Computed values

formula, case, method, remark, "C 1s core-level binding energy (CLBE, from the surface's pre-adsorption vacuum level, aligned to one measured peak) [eV]"
"hydroxylated (-111) surface of monoclinic HfO2 (2.3 terminal OH/nm², 2.3 bridging OH/nm², 2.3 H2O/nm²)", "C atom (bonded to 3 F and C; one of 2 alike) of intact adsorbed hexafluoroacetylacetone (enol), adsorbate coverage of 0.76 per nm²", HSE06 ΔSCF on r2SCAN+rVV10 geometries, "its lab check passed, but had no case like this; at best metastable, as a reacted form is lower; a bond of the surface opens", 297.06